Simulation summary

Formula  Case  Method  Remark  Preferred charge state in the p-type limit (Fermi level at the GaAs VBM) [e]  q(EF = E_CBM), GaAs [e]
an As vacancy near the interface of pseudomorphic Al0.25Ga0.75As on GaAs(001)  3.5 Å into the GaAs from interface 1, at a site bonded to 4 Ga  TASK  one site in one model; shallow levels aren't counted; the defect moves or rebonds away from this site  1  -3